Calculated properties

Formula & Symmetry & Functional & Result \\
\hline
RhTl₃Cl₇ & Cm & r2SCAN+rVV10 & minimum Rh–Cl interatomic distance 2.33 Å; minimum Tl–Cl interatomic distance 2.76 Å \\
CaNb₂O₂₁P₆ & C2/m & r2SCAN meta-GGA & minimum P–O interatomic distance 1.47 Å; minimum Nb–O interatomic distance 1.72 Å; minimum Ca–O interatomic distance 2.28 Å \\
Na2TlPbCl6 & R3 & r2SCAN+rVV10 & minimum Na–Cl interatomic distance 2.72 Å; minimum Tl–Cl interatomic distance 2.81 Å; minimum Pb–Cl interatomic distance 2.86 Å \\
Ga₄YCa₃ & P4/mmm & r2SCAN meta-GGA & minimum Y–Ga interatomic distance 3.09 Å; minimum Ca–Ga interatomic distance 3.14 Å \\